We ran ωB97M-V//ωB97X-D3(BJ) on the gas-phase reaction C3F6⁺ → CF3CCF2⁺ (rearranged) + F (parent molecule: hexafluoropropene) (remark: not checked against measurements) and found that its 0 K dissociation energy is 2.49 eV.
When the reaction O-H* + BCl3 → O-BCl2* + HCl on a-Al2O3 with an OH site density of 7.2 sites/nm² (in-plane cell area 1.11 nm²) is calculated with r²SCAN+rVV10 (remark: not checked against measurements; one patch of a glass that a learned potential made; the slab has a lower form), the E(separated products) − E(separated reactants), with the surface annealed is -1.23 eV.
When gaseous Zr(NEtMe) (name: (ethylmethylamido)zirconium) is calculated with binary-encounter-Bethe (BEB) theory on Hartree-Fock orbitals with an ωB97M-V threshold (remark: not checked against measurements; Hartree-Fock's electronic state may differ from DFT's; a ground state's spin is unsure), the 50 eV total electron ionisation (EI) cross-section is 16.0 Å², the 70 eV total electron ionisation (EI) cross-section is 16.3 Å², the 100 eV total electron ionisation (EI) cross-section is 15.5 Å², the 200 eV total electron ionisation (EI) cross-section is 11.9 Å², the 500 eV total electron ionisation (EI) cross-section is 6.90 Å² and the 1000 eV total electron ionisation (EI) cross-section is 4.16 Å².
We ran r2SCAN on a W-vacancy complex (VAu–WAu) in fcc gold (at the lowest point of the migration energy curve) (remark: the same calculation in PBEsol missed its lab check) and found that its P_min, lowest principal value of the elastic dipole tensor Pij (P > 0 for expansion) is -8.8 eV, its middle principal value of the elastic dipole tensor Pij (positive = expands the crystal) is -8.1 eV and its maximum eigenvalue of the elastic dipole tensor Pij (positive = expansive) is -8.1 eV.
We ran r2SCAN on interstitial Ti in amorphous WN (relaxed from the largest voids, site-averaged) (remark: a learned potential made the glass) and found that its atoms-in-molecules (AIM) charge on Ti at the saddle of the easiest diffusion jump is 1.71 e, its VB(Ti) at the TS of the lowest-Ea hop is 8.9 Å³, its local moment on the Ti atom at the top of the lowest migration barrier is 0.0 μ_B and its d_min(Ti–X), X = any atom, at the lowest-energy-barrier saddle point is 1.95 angstrom.
When the gas-phase dissociation ScCl2Br → ScCl2 + Br is calculated with B2GP-PLYP-D3(BJ)//ωB97X-D3(BJ) (remark: not checked against measurements), the bond dissociation energy at 0 K is 4.67 eV.
We ran HSE06 ΔSCF on r²SCAN geometries on an O–Si defect pair (O(i)–Si(Hf)) in ordered Hf0.5Zr0.5O2 (Pc, monoclinic) (polar orthorhombic phase, Hf and Zr in alternate (001) planes, charge -2, on the O site with 2 Hf at 2.04 to 2.13 Å and 1 Zr at 2.17 Å and the O site with 2 Zr at 2.03 to 2.16 Å and 1 Hf at 2.13 Å, atom: Si with 4 O at 1.66 to 1.70 Å, part of the defect) (remark: such values missed their lab check; the frozen core may make Si's shifts 10 to 20% too large) and found that its Si 2p core-level shift with respect to Si_Hf in the 0 charge state is -0.64 eV.
When the band of the bend of SiH bonded to three Si (4 modes per cell) at the reacting site before the step Si-H* + HfI4 → Si-HfI3* + HI on 2×1-reconstructed (100) face of silicon with one hydrogen atom chemisorbed on every dimer atom (1.2 nm² per periodic cell) is calculated with r²SCAN+rVV10, the harmonic frequency ω of the band's lowest-frequency mode is 613 1/cm and the highest harmonic frequency in the band is 621 1/cm.